Simulation summary

| formula | space group | measured | functional | calculated band gap [eV] |
|---|---|---|---|---|
| BaSrTi2O6 | P4/mmm | Ba0.5Sr0.5TiO3 (alloy, Pm-3m): optical gap = 3.05 eV (film, spin-coated at 5500 rpm on Si, annealed at 850 C, Tauc plot from reflectance) | DFT (PBEsol) | 1.68 |